* H/Si(100), coverage 6.8 H nm⁻², adsorbed on the clean p(2×2) buckled-dimer reconstruction, removal of one surface atom as SiH2(g), simulation cell with a 1.18 nm² cross-section parallel to the surface: RPBE//r2SCAN+rVV10 (remark: not checked against measurements; an upper bound) removal energy at the easiest site found, with any ligands taken from the surface 5.65 eV